Computed values

HSE06 hybrid DFT gives Sc at the Sn position in ζ′-Au₅Sn (1 in 4) a density of states within about 0.4 eV of the Fermi level of 0.261 states/eV per atom.
DFT (PBEsol) predicts that a (100)-oriented surface of tetragonal Cd4 Fe1 O1 Se4 (I-4, #82) (9.1 Å film) has a density of states within about 0.2 eV of the Fermi level of 0.337 states/eV per atom, a spin polarisation near the Fermi level of -94.70 % and a largest spin moment on one atom of 3.182 μB.
LAK predicts that Mo at the Sn position in Ruddlesden-Popper Ba₂SnO₄ (I4/mmm, #139) (1 in 5) has a net spin moment of the cell of 2 μB and a largest spin moment on one atom of 1.662 μB.
r2SCAN meta-GGA gives a neutral Sr vacancy in SrPd2Bi (R-3m) (32-atom cell) a density of states within about 0.4 eV of the Fermi level of 0.481 states/eV per atom.
HSE06 hybrid DFT predicts that a neutral Pt vacancy in ZrIr2Pt (P4/mmm) (32-atom cell) has a density of states within about 0.4 eV of the Fermi level of 0.428 states/eV per atom.
HSE06 hybrid DFT gives a (001)-oriented surface of tetragonal Li1 N2 U1 (I4₁/amd, #141) (16.5 Å film) a magnetic moment of 0.25 μB per atom.
PET-OMat-S (machine-learned potential) gives a (101)-oriented surface of tetragonal Ru3 Si2 W1 (P4/mmm, #123) (11.0 Å film) a surface energy of 2.50 J/m².
mTASK predicts that hexagonal Ge2 Ir1 Mg4 Rh1 (P-6m2, #187) has a density of states within about 0.2 eV of the Fermi level of 0.251 states/eV per atom.
HSE06 hybrid DFT gives a neutral In antisite on the Pd site in tetragonal Hf1 In1 Pd2 (P4/mmm, #123) (32-atom cell, from the pure elements) (remark: doubtful: it includes the strain energy of another functional's geometry) a formation energy of 1.79 eV.
r2SCAN meta-GGA predicts that Pt at the Y position in AlB2-type YB₂ (1 in 18) has a density of states within about 0.4 eV of the Fermi level of 0.280 states/eV per atom.
DFT (PBEsol) predicts that a (101) film of Mg2Y3Sc (about 14 Å thick ({301} on the underlying tetragonal axes), with Ca for the outermost Mg) has a density of states within about 0.2 eV of the Fermi level of 1.644 states/eV per atom.
TPSS predicts that Nb at the Ti position in AlB2-type TiB₂ (P6/mmm, #191) (12.5% Nb) has a density of states within about 0.4 eV of the Fermi level of 0.174 states/eV per atom.